Calculated properties

Compound  Symmetry  Functional  Result
Rb2K3InI6  C2/m  r²SCAN+rVV10  hole mass (at 23° from c) 1.9 m_e; hole mass (at 10° from [101]) 3.5 m_e; hole mass (along b) 4.2 m_e
ZnIn2Te2Se2  P1  r²SCAN+rVV10  hole mass (at 10° from [01−1]) 0.17 m_e; hole mass (at 15° from the normal to the bc plane) 0.94 m_e; hole mass (at 19° from the normal to the ac plane) 3.5 m_e
CuCdNp2O8  Cmmm  r²SCAN  hole mass (along b) 18 m_e
Ni(SCN)2  C2/m  r²SCAN+rVV10  hole mass (along b) 0.49 m_e; hole mass (along a) 1.7 m_e
Ac2HgF8  C2/m  r²SCAN  hole mass (along b) 5.5 m_e; hole mass (along c) 24 m_e
SrGdAgSe2S  Cmcm  r²SCAN+rVV10  hole mass (along a) 0.64 m_e; hole mass (along b) 0.95 m_e; hole mass (along c) 1.3 m_e
Ra2NpCmO6  C2/m  r²SCAN  hole mass (along c) 5.0 m_e; hole mass (along b) 11 m_e
RbHfH2Cl8  P-1  r²SCAN+rVV10  hole mass (at 17° from a) 5.2 m_e; hole mass (at 16° from the normal to the ac plane) 18 m_e; hole mass (at 14° from c) 45 m_e
CsK2BiCl6  C2/c  r²SCAN+rVV10  hole mass (normal to the ab plane) 4.2 m_e; hole mass (along a) 13 m_e; hole mass (along b) 17 m_e
Ni(ClO4)2  R-3  r²SCAN+rVV10  hole mass (in the ab plane) 26 m_e
Ba3TeS2  Immm  r²SCAN+rVV10  hole mass (along a) 0.37 m_e; hole mass (along c) 1.1 m_e; hole mass (along b) 2.0 m_e
KBaVO4  Pnma  r²SCAN  hole mass (along c) 3.6 m_e; hole mass (along b) 4.3 m_e; hole mass (along a) 5.3 m_e